First-principles data

Crystal	System	Functional	Remark	Result
low-density amorphous InGaZnO₄ (5.24 g/cm³)	O atom (bonded to 1 In and 3 Zn; to 1 In and 2 Zn without the defect; 3.68 Å from the defect) at interstitial H (charge +1; as a hydroxyl; nearest metals Zn at 2.6 Å, Zn at 2.6 Å, In at 2.8 Å, In at 2.9 Å and Ga at 3.2 Å)	HSE06 on r²SCAN geometries	such values missed their lab check; a learned potential made the glass	oxygen-17 quadrupolar coupling C_Q 2.54 MHz
amorphous indium gallium zinc oxide with an atomic ratio of In:Ga:Zn = 2:2:1	O atom (bonded to 1 In and 2 Ga; 3.66 Å from the defect) at interstitial H (charge -1; as a hydroxyl; nearest metals Ga at 2.4 Å, Zn at 2.4 Å, Ga at 2.6 Å, In at 2.8 Å and Zn at 2.9 Å)	LAK on r²SCAN geometries	such values missed their lab check; a learned potential made the glass; it may ionize in a larger cell; metals trap two of the electrons, and in HSE06 such forms are almost never as stable as charge +1	oxygen-17 quadrupolar coupling C_Q 4.08 MHz
amorphous indium gallium zinc oxide with an atomic ratio of In:Ga:Zn = 5:1:6	O atom (bonded to 1 In, 1 Ga and 1 Zn at 1.79 to 2.07 Å), defect-free, quenched sample 3	HSE06 on r²SCAN geometries	such values missed their lab check; a learned potential made the glass	oxygen-17 quadrupolar coupling C_Q 5.97 MHz
amorphous In-Zn oxide (In:Zn = 1:1)	O atom (bonded to 3 In and 1 Zn at 2.05 to 2.42 Å), defect-free, quenched sample 3	r2SCAN	such values missed their lab check; a learned potential made the glass	oxygen-17 quadrupolar coupling C_Q 3.96 MHz; asymmetry parameter η of the electric field gradient tensor 0.38
amorphous Ga2O3	O atom (bonded to 3 Ga; 2.73 Å from the defect) at an O vacancy holding one H (charge +1; as H on metal; the missing O was bonded to 3 Ga; nearest metals Ga at 1.7 Å, Ga at 1.9 Å, Ga at 2.5 Å, Ga at 3.1 Å and Ga at 3.5 Å)	HSE06 on r²SCAN geometries	such values missed their lab check; a learned potential made the glass	oxygen-17 quadrupolar coupling C_Q 6.34 MHz
amorphous indium gallium zinc oxide with an atomic ratio of In:Ga:Zn = 4:2:3	O atom (bonded to 3 In and 1 Ga at 1.84 to 2.39 Å), defect-free, quenched sample 1	r2SCAN	such values missed their lab check; a learned potential made the glass	oxygen-17 quadrupolar coupling C_Q -2.67 MHz; asymmetry parameter η of the electric field gradient tensor 0.44
amorphous In-Ga-Zn oxide (In:Ga:Zn = 2:1:2)	O atom (bonded to 2 In and 2 Zn at 1.99 to 2.22 Å), defect-free, quenched sample 3	LAK on r²SCAN geometries	such values missed their lab check; a learned potential made the glass	oxygen-17 quadrupolar coupling C_Q 3.32 MHz
amorphous indium gallium zinc oxide with an atomic ratio of In:Ga:Zn = 2:1:3	O atom (bonded to 4 In; 3.50 Å from the defect) at interstitial H (charge -1; as a hydroxyl; nearest metals Zn at 2.4 Å, Ga at 2.5 Å, In at 2.7 Å, In at 2.7 Å and In at 2.7 Å)	LAK on r²SCAN geometries	such values missed their lab check; a learned potential made the glass; metals trap two of the electrons, and in HSE06 such forms are almost never as stable as charge +1; includes a lasting rearrangement of the glass	oxygen-17 quadrupolar coupling C_Q 2.49 MHz
amorphous indium gallium zinc oxide with an atomic ratio of In:Ga:Zn = 10:1:1	O atom (bonded to 3 In; to 4 In without the defect; 3.93 Å from the defect) at an O vacancy (charge +2; the missing O was bonded to 2 In and 1 Ga; nearest metals In at 2.0 Å, In at 2.2 Å, Ga at 2.3 Å, In at 3.6 Å and Zn at 3.8 Å)	HSE06 on r²SCAN geometries	such values missed their lab check; a learned potential made the glass; includes a lasting rearrangement of the glass	oxygen-17 quadrupolar coupling C_Q 4.00 MHz
amorphous indium gallium zinc oxide with an atomic ratio of In:Ga:Zn = 1:3:2	O atom (bonded to 1 In and 2 Ga; 2.24 Å from the defect) at an O vacancy (charge +2; the missing O was bonded to 1 In and 3 Ga; nearest metals Ga at 2.2 Å, In at 2.3 Å, Ga at 2.5 Å, Ga at 2.6 Å and Ga at 3.0 Å)	LAK on r²SCAN geometries	such values missed their lab check; a learned potential made the glass	oxygen-17 quadrupolar coupling C_Q 5.53 MHz
amorphous indium gallium zinc oxide with an atomic ratio of In:Ga:Zn = 2:1:1	O atom (bonded to 1 In and 2 Ga; 2.73 Å from the defect) at interstitial H (charge +1; as a hydroxyl; nearest metals In at 2.6 Å, Ga at 2.6 Å, In at 2.6 Å, Ga at 2.6 Å and In at 2.9 Å)	LAK on r²SCAN geometries	such values missed their lab check; a learned potential made the glass; includes a lasting rearrangement of the glass	oxygen-17 quadrupolar coupling C_Q 4.85 MHz
amorphous In-Ga-O with In:Ga = 1:2	O atom (neighbours Ga at 1.85 Å (which has 4 O), Ga at 1.90 Å (3 O), Ga at 1.93 Å (4 O); 2.2 Å from the defect) at an O vacancy (charge 0; the missing O was bonded to 4 Ga; nearest metals Ga at 1.8 Å, Ga at 2.1 Å, Ga at 2.3 Å, Ga at 2.3 Å and Ga at 3.2 Å)	LAK on r²SCAN geometries	such values missed their lab check; a learned potential made the glass	oxygen-17 quadrupolar coupling C_Q 5.48 MHz; asymmetry parameter η of the electric field gradient tensor 0.47
amorphous indium gallium zinc oxide with an atomic ratio of In:Ga:Zn = 4:1:1	O atom (bonded to 1 In, 1 Ga and 1 Zn at 1.88 to 2.14 Å), defect-free, quenched sample 2	r2SCAN	such values missed their lab check; a learned potential made the glass	oxygen-17 quadrupolar coupling C_Q 3.88 MHz; asymmetry parameter η of the electric field gradient tensor 0.31
amorphous indium gallium zinc oxide with an atomic ratio of In:Ga:Zn = 3:1:2	O atom (bonded to 1 In, 2 Ga and 1 Zn at 1.86 to 2.19 Å), defect-free, quenched sample 1	r²SCAN with semicore states	such values missed their lab check; a learned potential made the glass; the sign means little, as η is near 1	oxygen-17 quadrupolar coupling C_Q -3.19 MHz
amorphous In-Ga-O with In:Ga = 2:1	O atom (bonded to 3 In and 1 Ga at 1.96 to 2.39 Å), defect-free, quenched sample 1	r2SCAN	such values missed their lab check; a learned potential made the glass	oxygen-17 quadrupolar coupling C_Q 4.07 MHz; asymmetry parameter η of the electric field gradient tensor 0.43
amorphous indium gallium zinc oxide with an atomic ratio of In:Ga:Zn = 5:1:3	O atom (bonded to 3 In; 2.77 Å from the defect) at an O vacancy holding one H (charge +1; as H on metal; the missing O was bonded to 1 Ga and 2 Zn; nearest metals Ga at 1.9 Å, Zn at 2.0 Å, Zn at 2.3 Å, In at 3.0 Å and Ga at 3.4 Å)	r2SCAN	such values missed their lab check; a learned potential made the glass	oxygen-17 quadrupolar coupling C_Q 5.56 MHz; asymmetry parameter η of the electric field gradient tensor 0.59
amorphous In-Zn-O with In:Zn = 2:1	O atom (bonded to 4 In at 2.12 to 2.40 Å), defect-free, quenched sample 2	HSE06 on r²SCAN geometries	such values missed their lab check; a learned potential made the glass	oxygen-17 quadrupolar coupling C_Q 3.19 MHz
amorphous In-Zn-O with In:Zn = 1:3	O atom (bonded to 2 In and 2 Zn; 3.39 Å from the defect) at an O vacancy holding one H (charge -1; as H on metal; the missing O was bonded to 4 Zn; nearest metals Zn at 1.3 Å, Zn at 1.7 Å, Zn at 1.7 Å, Zn at 2.8 Å and In at 3.3 Å)	LAK on r²SCAN geometries	such values missed their lab check; a learned potential made the glass; it may ionize in a larger cell; metals trap two of the electrons, and in HSE06 such forms are almost never as stable as charge +1; includes a lasting rearrangement of the glass	oxygen-17 quadrupolar coupling C_Q -1.21 MHz
amorphous In-Zn-O with In:Zn = 1:5	O atom (bonded to 2 In and 1 Zn at 1.99 to 2.10 Å), defect-free, quenched sample 2	r²SCAN with semicore states	such values missed their lab check; a learned potential made the glass	oxygen-17 quadrupolar coupling C_Q -4.50 MHz
amorphous In-Ga-O with In:Ga = 1:1	O atom (bonded to 1 In and 2 Ga; to 2 In and 2 Ga without the defect; 3.51 Å from the defect) at an O vacancy holding one H (charge +1; as H on metal; the missing O was bonded to 3 In and 1 Ga; nearest metals Ga at 1.8 Å, In at 2.3 Å, In at 2.4 Å, Ga at 3.2 Å and In at 3.3 Å)	r2SCAN	such values missed their lab check; a learned potential made the glass	oxygen-17 quadrupolar coupling C_Q 2.89 MHz; asymmetry parameter η of the electric field gradient tensor 0.36